DFT results

La$_{4}$Cu$_{2}$ZnMoO$_{12}$ (space group C2/m, No. 12) / r2SCAN+U / mean La Bader volume: 18.2 Å^3 / mean Cu Bader volume: 13.2 Å^3 / mean Zn Bader volume: 12.5 Å^3 / mean Mo Bader volume: 9.8 Å^3 / mean O Bader volume: 14.8 Å^3
Al$_{4}$CO$_{4}$ (space group Cmc2$_{1}$, No. 36) / HSE06 / computed bandgap energy: 5.2 eV
Ba$_{2}$Cu$_{3}$GaSn$_{4}$ (space group P-4m2, No. 115) / r2SCAN / ε$_{2}$^inter(3 eV): 14 / ε$_{2}$^inter(5 eV): 6.7
ZrO$_{2}$ (space group P4/nbm, No. 125) / HSE06 / computed bandgap energy: 5.7 eV [experimental value: ZrO2 (phase not stated): band gap = 5.8 eV (indirect)]
Gd3Ru (space group Pnma) / r2SCAN / DOS(E$_{F}$): 0.78 per eV per atom
La$_{2}$ON (space group R-3m, No. 166) / r2SCAN / real permittivity ε′ at 633 nm: -1.3 / ε″(633 nm): 0.43
LaNiO$_{3}$ (space group R-3c, No. 167) / r2SCAN+U / real permittivity ε′ at 633 nm: 1.4 / ε″(633 nm): 3.5
V$_{6}$PtAl$_{5}$ (space group Immm, No. 71) / r2SCAN / Pt–Al nearest-neighbor distance: 2.54 Å / nearest-neighbour spacing d(V–V): 2.64 Å / V–Al nearest-neighbor distance: 2.67 Å